Simulation summary

crystal  symmetry  system  theory  E_f [eV per atom]  lab value
BN  F-43m  -  r²SCAN  -1.32  formation enthalpy -266.8 kJ/mol (cubic (c-BN), 298 K, fluorine combustion calorimetry)
hexagonal Pd3Sb  P63/m  -  r²SCAN  -0.36  -
LaCu2O4  I41/a  -  PBE  -1.62  -
rhombohedral Rh2Sm3  R-3  -  PBE  -0.65  -
hexagonal LiTc  P-6m2  no spin  r²SCAN  0.15  -
tetragonal B2GaMoW4  I4/mcm  -  r²SCAN  -0.19  -
monoclinic GeN2Na2  C2/c  -  r2SCAN+rVV10  -0.30  -
tetragonal lutetium orthoaluminate  I41/a  -  HSE06  -3.42  -
rhombohedral AgMgTe3Y  R3m  -  r²SCAN  -1.06  -
rhombohedral Mo2O12S3  R-3  -  r²SCAN  -1.52  -
orthorhombic AlB4Li  Immm  -  PBE  -0.12  -
monoclinic B6Ni2O11  C2  -  r2SCAN+U  -2.33  -